Ru(0001) surface with a monolayer of hydrogen adsorbed at fcc hollow sites, surface Ru atom (bonded to 2 H and 9 Ru; level with the adsorbate-free surface's top heavy atom; one of 3 alike) beside reacted Hf(NEtMe)4 (turned into C12H33HfN4 (with H from the slab, with no bond to the surface)), coverage 0.63 per nm²; r²SCAN ΔSCF on r²SCAN+rVV10 geometries (remark: its lab check passed, but had no case like this; other products may be lower); BE(Ru 3d5/2) relative to the Fermi edge with single-line experimental calibration: 279.72 eV; Ru 3d5/2 binding energy shift relative to the substrate peak: -0.27 eV; Ru 3d5/2 core-level shift excluding final-state screening, relative to the same line of the substrate: -0.19 eV; core-hole screening contribution to the Ru 3d5/2 BE shift relative to the substrate signal: -0.08 eV